{"compound": "Pd5Hg", "space_group": "C2/m, #12", "method": "PET-OMat-S (machine-learned potential)", "heat of formation [eV/atom]": -0.08}